First-principles data

r2SCAN+rVV10 predicts that an unsupported 6-cation-layer HfO$_{2}$ (001) slab cleaved from the tetragonal P42/nmc phase (indexed on a 3.6 × 3.6 × 5.2 Å cell, with 1 HF taken up on each face per 25 Å² cell) (remark: not checked against measurements; the film left that phase as it relaxed, and what it became depends on the search; sensitive to the arrangement of H; the k-mesh can miss a band edge) has an ionisation energy I measured to the upper of the slab's two vacuum levels of 7.93 eV, a depth of the valence band maximum below the lower of the two surface vacuum levels of 7.71 eV, an electron affinity referenced to the higher of the slab's two vacuum levels of 3.23 eV, an E$_{EA}$ on the low-vacuum-level side of the slab of 3.01 eV and a calculated band gap (counting any surface states) of 4.70 eV. r2SCAN+rVV10 gives a freestanding ZrO$_{2}$ membrane with (110) faces and 8 cation layers, derived from the monoclinic P21/c polymorph (with 1 × (3 O replaced by 2 N) on each face per 39 Å² cell) (remark: the same calculation in HSE06 missed its lab check; the k-mesh can miss a band edge) an IP (bulk VBM, average of both sides) of 5.88 eV. r2SCAN+rVV10 gives a freestanding Hf$_{0.5}$Zr$_{0.5}$O$_{2}$ membrane with ($\bar{1}$11) faces and 5 cation layers, derived from the monoclinic P21/c polymorph (Hf and Zr in alternate planes, with 4 HF taken up on each face per 44 Å² cell) (remark: the same calculation in HSE06 missed its lab check; sensitive to the arrangement of H; the k-mesh can miss a band edge) an ionization energy from the bulk VBM at the surface with the higher vacuum level of 6.79 eV and an IE from the bulk valence band edge (lower-E$_{vac}$ face) of 6.68 eV. one-shot HSE06 on r2SCAN+rVV10 orbitals and geometries gives a free-standing (100) film of 8 cation layers cut from anatase (I41/amd) TiO2 (2×1 cell, with 4 H2O taken up on each face per 72 Å² cell) (remark: not checked against measurements; sensitive to the arrangement of H; the k-mesh can miss a band edge) an average ionization potential of the two surfaces of 7.42 eV. one-shot HSE06 on r2SCAN+rVV10 orbitals and geometries predicts that a cubic MgO (110) slab model (rock salt, Fm-3m, 12 cation layers, no substrate) (bare) (remark: this method missed its lab check; the k-mesh can miss a band edge) has an IP (bulk VBM, average of both sides) of 6.62 eV.